Computed values

Formula; Space group; Case; Theory; Remark; Result
(010)-oriented monoclinic WSi₃C₄ surface; Cm, no. 8; film thickness 7.7 Å; SG4; doubtful: it includes the strain energy of another functional's geometry; surface energy 2.23 J/m²
trigonal BaYPt₂P₂; P3̄m1, no. 164; neutral Ba-site vacancy, 24-atom supercell; DFT (PBEsol); -; density of states within about 0.4 eV of the Fermi level 0.544 states/eV per atom